Calculated properties

Ca8Mn15CoSb16 (space group Cm) by r²SCANh → average volume per atom 27 Å^3/atom
ZnAu2O4 (space group I41/amd) by r²SCAN+U+rVV10 → calculated band gap E_g 1.1 eV
Au8NbO4(AsO4)7 (space group C2) by r2SCAN → net magnetic moment μ 0.0 μB per atom
ruthenium tetracarbonyl (space group Ibam), nitrogen atom occupying an oxygen lattice site by r²SCAN+rVV10, against HSE06's band edges → acceptor energy level E_A measured from the top of the valence band 1.06 eV, depth of the defect's deepest level from the nearer band edge 1.06 eV